The N–N complex (N_O–N_O) in zincite (ZnO) (charge -1, spin 1/2, about Cs symmetry, nucleus: Zn with 1 N at 1.96 Å and 3 O at 1.98 to 2.00 Å, 1.96 Å from the atom with the most spin) was studied in PBEsol on HSE06 geometries (remark: the isotropic part lacks core polarization), where its isotropic ⁶⁷Zn hyperfine coupling a equals 17.3 MHz and its axial ⁶⁷Zn hyperfine coupling b (A∥ = a + 2b) equals 5.06 MHz.